DFT results

gaseous Ru(CO)3(PF3) (name: tricarbonyl(trifluorophosphine)ruthenium) was studied in ωB97M-V//ωB97X-D3(BJ), where its C 2p share of the extra electron's orbital in the relaxed anion equals 34 %, its Ru 4d share of the extra electron's orbital in the relaxed anion equals 21 %, its O 2p share of the extra electron's orbital in the relaxed anion equals 16 %, its C 2s share of the extra electron's orbital in the relaxed anion equals 7 %, its P 3p share of the extra electron's orbital in the relaxed anion equals 6 % and its Ru 5s share of the extra electron's orbital in the relaxed anion equals 4 %. Within ωB97M-V//ωB97X-D3(BJ), gaseous CClBr2 (name: dibromochloromethyl radical) is found to have a C 2p share of the extra electron's orbital in the relaxed anion of 36 %, a Br 4p share of the extra electron's orbital in the relaxed anion of 29 %, a C 2s share of the extra electron's orbital in the relaxed anion of 20 %, a Cl 3p share of the extra electron's orbital in the relaxed anion of 12 % and a root-mean-square radius of the extra electron's orbital in the relaxed anion of 1.9 Å. gaseous SnH2(py) (name: dihydrido(pyridine)tin) was studied in ωB97M-V//ωB97X-D3(BJ), where its C 2p share of the extra electron's orbital in the relaxed anion equals 72 %, its N 2p share of the extra electron's orbital in the relaxed anion equals 24 % and its root-mean-square radius of the extra electron's orbital in the relaxed anion equals 2.0 Å. gaseous HfF4(C2H4) (name: (ethylene)tetrafluorohafnium) was studied in ωB97M-V//ωB97X-D3(BJ), where its C 2p share of the extra electron's orbital in the relaxed anion equals 72 %, its Hf 5d share of the extra electron's orbital in the relaxed anion equals 15 %, its F 2p share of the extra electron's orbital in the relaxed anion equals 4 %, its share of the extra electron's orbital in the relaxed anion that lies outside the free atoms' occupied shells equals 5 % and its root-mean-square radius of the extra electron's orbital in the relaxed anion equals 1.7 Å.